Computed values

r²SCAN+SOC gives Al1 Pb1 Ta4 (space group I422, tetragonal) a ΔEf of 0.24 eV/atom.
PET-OMat-S (machine-learned potential) gives Al1 Ga7 N4 P4 (space group P3m1, trigonal) a ΔEf of -0.25 eV/atom.
DFT (r2SCAN) predicts that Ag3 Sr1 (space group Pnma, orthorhombic) has a ΔEf of -0.21 eV/atom.
MACE-MPA-0 (machine-learned potential) predicts that Ba4 Co1 (space group Pm-3m, cubic) has a ΔEf of 0.25 eV/atom.
MACE-MPA-0 (machine-learned potential) predicts that plutonium(III) oxysulfide (Pu2O2S) (space group P-3m1, trigonal) has a ΔEf of -2.94 eV/atom.
DFT-PBEsol predicts that Fe1 Ir2 V1 (space group Pmmm, orthorhombic) has a ΔEf of -0.31 eV/atom.
mBEEF gives Co4CuAg (space group P4/mmm) a ΔEf of 0.13 eV/atom.
optB88-vdW predicts that strontium nickel niobate (Sr3NiNb2O9) (space group P-3m1, trigonal) (remark: doubtful: it includes the strain energy of another functional's geometry) has a ΔEf of -3.06 eV/atom.